First-principles data

formula	space group	system	method	onset of strong absorption (10 per μm) [eV]	reflectance at 589 nm [%]	refractive index at 589 nm	extinction coefficient at 589 nm	refractive index at 193 nm	extinction coefficient at 193 nm
SbGaO₃	Pnma	in the SbInO₃ lattice	PBEsol	2.539	25.64	3.051	0.045	2.113	1.797
BaSc₂Te₄O₁₂	P-1	-	r2SCAN	4.179	11.78	2.045	0.000	2.263	1.213
LiICl2	P63/mmc	-	PBEsol	3.160	17.13	2.409	0.075	1.688	0.145
SiS₂ (silicon disulfide)	I4/mcm	-	rev-vdW-DF2	3.969	16.21	2.348	0.000	2.771	1.590
Zr₂HfS₂Se₄	P3m1	-	HSE06	2.082	38.25	4.173	0.521	2.423	1.960
NaCdF₃	R3c	[11-20] axis strained uniaxially by +2%	HSE06	6.920	2.497	1.375	0.000	1.580	0.035
ordered Sn₀.₅Ge₀.₅O	Pc	+1% (010) biaxial strain	MGGAC	3.389	19.16	2.557	0.000	1.696	1.218
HgBrI	Cmc21	at 1 GPa	r2SCAN+D3(BJ)	2.892	19.38	2.572	0.001	1.761	1.331